DFT results

amorphous HfO2 with 6.7 OH per nm², then modified (OH replaced by Br: 1.7 per nm²), recoil ejection of HfBr from the surface, kick along the outward normal to the group HfBr as a whole, which has 5 Hf-O bonds to the surface and whose Hf lies 2.58 Å below the highest atom, 1.19 nm² cell at 0 K, one trajectory after a recoil of 16.45 eV, the departing fragment being the kicked atoms with any ligands that hung on them, less any that have broken away
functional: r2SCAN molecular dynamics
remark: may be off, as the trajectory didn't conserve energy well; a learned potential made the glass
kinetic energy of the departing fragment along the normal (at 14.8 fs): 14.70 eV
kinetic energy of the departing fragment along the normal (at 31.3 fs): 11.28 eV
kinetic energy of the departing fragment along the normal (at 50.8 fs): 7.48 eV
kinetic energy of the departing fragment along the normal (at 73.3 fs): 5.08 eV
kinetic energy of the departing fragment along the normal (at 101.78 fs): 3.61 eV
kinetic energy of the departing fragment along the normal (at 133.28 fs): 2.76 eV

a-SiO2 surface at a coverage of 4.1 OH/nm², band of the O-H stretch of weakly hydrogen-bonded OH bonded to Hf and Si (one mode per cell) at the reacting site before the step O-H* + (O)2HfCl2* → (O)3HfCl* + HCl (earlier: HfCl4 binds at O-H and loses Cl as HCl, then the grafted group loses Cl as HCl to another O-H), cell area 1.5 nm²
functional: PBEsol
remark: not checked against measurements; one small patch, and a learned potential made the glass
infrared intensity (per cell, field normal to the surface): 90 km/mol